Within r²SCAN, Mo2Cu3O10 [P2_1/c] is found to have a modulus of elasticity in shear of 26.1 GPa, a modulus of elasticity of 63.0 GPa, a transverse contraction ratio of 0.21, a density ρ of 4.36 g/cc, a bulk modulus of 31.9 GPa and an elastic anisotropy (universal index) of 1.6.
Within r²SCAN+rVV10, InAuHg2S4 [I-42m] is found to have a calculated Eg^SOC of 0.07 eV.
InTiZr2O [P4/mmm] was studied in r²SCAN, where its product of resistivity and electron mean free path along the least favourable axis equals 31.9 ×10⁻¹⁶ Ω m² and its current spin polarisation P equals 49 %.
Pt5Pd5Ta2 [C2/m] was studied in r²SCAN, where its product of resistivity and electron mean free path along the least favourable axis equals 24.2 ×10⁻¹⁶ Ω m².